Simulation summary

formula, symmetry, method, E_form [eV/atom]
NaSbO3, Imma, DFT (r2SCAN), -1.73